First-principles data

At the r2SCAN level, tetragonal FrNa₃Li₁₂Ge₄O₁₆ in I4/m shows a n(Ge 4s) per atom summed over filled states of 0.5, an occupied Ge 4s band center relative to the valence band maximum of -5.96 eV, a n(Ge 4p) per atom summed over filled states of 1.0, an occupied Ge 4p band center relative to the valence band maximum of -3.10 eV, a n(O 2p) per atom summed over filled states of 5.2 and an occupied O 2p band center relative to the valence band maximum of -1.45 eV. At the r2SCAN+U level, orthorhombic perovskite YbCrO₃ shows a n(O 2p) per atom summed over filled states of 5.0 and an occupied O 2p band center relative to the valence band maximum of -3.37 eV.